Computed values

Pd-Au-Bi compound Pd₄AuBi (space group C2/m) | r2SCAN | minimum Pd–Au interatomic distance 2.84 Å | dNN(Pd–Pd) 2.84 Å | minimum Pd–Bi interatomic distance 2.86 Å
C₂H₇N₄NaO₂ (space group Pnma) | r2SCAN+rVV10 | hole effective mass along [010] 5.8 m0 | mh* along a 8.0 m0
CdBO₂(OH) (space group P2₁/c) | r2SCAN | Cd 4d PDOS per atom integrated over occupied states 10 | DOS-weighted average of E − E_VBM over occupied Cd 4d states -6.13 eV | H 1s PDOS per atom integrated over occupied states 0.4 | DOS-weighted average of E − E_VBM over occupied H 1s states -6.96 eV | B 2p PDOS per atom integrated over occupied states 1.1 | DOS-weighted average of E − E_VBM over occupied B 2p states -4.56 eV
radium chromium selenide RaCr₅Se₈ (space group C2/m) | r2SCAN | Cr-site μ_spin magnitude (incl. SOC) 3.10 Bohr magnetons | net μ_spin (SOC) 16.00 μB per formula unit
C₂₈H₄₀Cl₄N₂Nb (space group P1) | r2SCAN+rVV10 | effective mass of holes at 3° to the a-axis 7.6 m0
C₉H₁₄Cl₆N₂O₄ (space group P2₁) | r2SCAN+rVV10 | electron effective mass along the c axis 1.2 m0 | electron effective mass perpendicular to the bc plane 20 m0
La-Pt-Zn compound La₂Pt₉Zn (space group Cmmm) | r2SCAN | volume-specific absorption cross-section σ_abs/V of a small sphere in H₂O (400–700 nm) 14 μm²/μm³ | volume-specific absorption cross-section σ_abs/V of a small sphere in H₂O (700–1350 nm) 4.2 μm²/μm³
bismuth indium sulfide Bi₂In₃S₇ (space group Cmc2₁) | r2SCAN+rVV10 | Bi 6s PDOS per atom integrated over occupied states 1.9 | barycentre of the filled part of the Bi 6s band referenced to the Fermi energy -11.46 eV | Bi 6p PDOS per atom integrated over occupied states 2.2 | In 5s PDOS per atom integrated over occupied states 1.1 | barycentre of the filled part of the In 5s band referenced to the Fermi energy -7.01 eV | In 5p PDOS per atom integrated over occupied states 1.5